Computed values

| Formula | Space group | Case | Functional | Remark | Result |
|---|---|---|---|---|---|
| SeOF2 | Pca21 | at 8 GPa | evGW@r2SCAN | - | calculated lowest direct bandgap 6.393 eV |
| BaBe2As2 | I4/mmm, No. 139 | - | hybrid DFT (HSE06) | - | calculated lowest direct bandgap 0.870 eV |
| GaB2As3 | P3m1, No. 156 | - | DFT-PBEsol | doubtful | κL,c(300 K) 31.47 W/mK |
| SrLaAg2Ge2 | P-3m1 | - | DFT-PBEsol | doubtful: it relaxed to a cell whose proportions differ from the given one's by over 8% | formation energy -0.57 eV/atom |
| HfTiOS | P-3m1, No. 164 | - | DFT-PBEsol | - | formation energy -1.88 eV/atom |
| MgHg2Zn3Te6 | P3m1, No. 156 | - | hybrid DFT (HSE06) | - | calculated band gap 1.14 eV |
| Sc6PtAuIn4 | I4/mmm, No. 139 | - | SG4 | - | formation energy -0.66 eV/atom |
| Cs2Na2HgAs2 | R-3m, No. 166 | - | PET-OMat-S+D3(BJ) (machine-learned potential) | - | volume per atom 37.3 Å³ per atom |